Computed values

Calculations on a Zn atom (bonded to 4 O; 2.57 Å from the defect) at interstitial H (charge +1; as a hydroxyl; nearest metals Zn at 2.5 Å, Zn at 2.6 Å, Zn at 2.6 Å, In at 2.7 Å and In at 3.2 Å) in InGaZnO4 in a low-density amorphous state at 5.24 g/cm³ with r2SCAN (remark: such values missed their lab check; a learned potential made the glass; includes a lasting rearrangement of the glass) yield a C_Q(⁶⁷Zn) of -22.0 MHz and a quadrupole asymmetry parameter η of 0.59.
With r2SCAN, we obtain for a Zn atom (bonded to 4 O; 3.93 Å from the defect) at interstitial H (charge +1; as a hydroxyl; nearest metals Ga at 2.4 Å, Zn at 2.4 Å, Zn at 2.4 Å, Zn at 2.7 Å and Zn at 2.9 Å) in amorphous Ga-Zn-O with Ga:Zn = 1:2 (remark: such values missed their lab check; a learned potential made the glass; includes a lasting rearrangement of the glass) a C_Q(⁶⁷Zn) of -26.0 MHz and a quadrupole asymmetry parameter η of 0.59.
Calculations on a Zn atom (bonded to 4 O; 3.10 Å from the defect) at an O vacancy holding two H (charge +2; as one H on metal and a hydroxyl; the missing O was bonded to 1 Ga and 3 Zn; nearest metals Ga at 1.8 Å, Zn at 2.1 Å, Zn at 2.3 Å, Zn at 2.8 Å and Zn at 3.3 Å) in amorphous In-Ga-Zn oxide (In:Ga:Zn = 1:3:6) with HSE06 on r²SCAN geometries (remark: such values missed their lab check; a learned potential made the glass; the structure isn't a minimum in HSE06) yield a C_Q(⁶⁷Zn) of 33.3 MHz.
Calculations on a Zn atom (bonded to 4 O; 3.82 Å from the defect) at an O vacancy holding two H (charge +2; as one H on metal and a hydroxyl; the missing O was bonded to 3 In; nearest metals In at 2.0 Å, In at 2.3 Å, In at 2.6 Å, In at 2.9 Å and In at 3.3 Å) in amorphous InGaZnO_x (In/Ga/Zn molar ratio 5/1/6) with LAK on r²SCAN geometries (remark: such values missed their lab check; a learned potential made the glass) yield a C_Q(⁶⁷Zn) of 16.9 MHz.